Computed values

Ta2ZrMgO8 in P2, neutral O-site vacancy (site 4 of 4), 24-atom cell, from the pure elements | r2SCAN meta-GGA | defect formation energy: 6.38 eV
Zn5CdSSe5 in P3m1, neutral Se-site vacancy (site 5 of 5), 36-atom cell, from the pure elements | PET-OMat-S (machine-learned potential) | defect formation energy: 3.21 eV
Ni2AuInSb in P3m1, neutral Ni interstitial, 45-atom cell, from the pure elements | HSE06 hybrid DFT (remark: doubtful: it includes the strain energy of another functional's geometry) | defect formation energy: -0.16 eV
AlIr2Ta2Sb in Fdd2, neutral Ta-on-Al antisite, 24-atom cell, from the pure elements | HSE06 hybrid DFT (remark: doubtful: it includes the strain energy of another functional's geometry) | defect formation energy: 3.52 eV